We ran RPA@r2SCAN on CsCl-type RbI (Pm-3m) and found that its formation energy per atom is -1.86 eV atom⁻¹. In experiments on RbI (B1, Fm-3m), the formation enthalpy is -333.9 kJ/mol (298.15 K). We ran r2SCAN+SOC on Hg₃ZnSe₂Te₂ (R3m) and found that its formation energy per atom is -0.32 eV atom⁻¹. When ScTiSnN (P6₃mc) is calculated with mBEEF (remark: doubtful: it includes the strain energy of another functional's geometry), the formation energy per atom is -1.22 eV atom⁻¹. When CdZn₄S₂Te₃ (R3m) is calculated with r2SCAN, the formation energy per atom is -0.66 eV atom⁻¹. We ran optB86b-vdW on CdInAlSe₃Te (P1) (remark: doubtful: it includes the strain energy of another functional's geometry) and found that its formation energy per atom is -0.59 eV atom⁻¹. We ran r2SCAN on A15 Mo₃Pt and found that its formation energy per atom is -0.10 eV atom⁻¹. When Ag₂CdZn₃Ga₂S₈ (P1) is calculated with PBEsol, the formation energy per atom is -0.65 eV atom⁻¹. When Mg₃Ni₂Cu (Cmmm) is calculated with r2SCAN, the formation energy per atom is -0.07 eV atom⁻¹. We ran MACE-MPA-0 (machine-learned potential) on Cs₂LiAgThO₄ (Cm) and found that its formation energy per atom is -2.07 eV atom⁻¹. We ran r2SCAN on K₂PdCl₄ (P4/mmm) and found that its formation energy per atom is -1.61 eV atom⁻¹. In experiments on it, the formation enthalpy is -1095 kJ/mol (298 K). We ran LDA on ordered Mg₀.₂₅Cd₀.₇₅S (P-43m) and found that its formation energy per atom is -0.90 eV atom⁻¹. When BaAuGa₃ (I4mm) is calculated with r2SCAN+rVV10, the formation energy per atom is -0.59 eV atom⁻¹.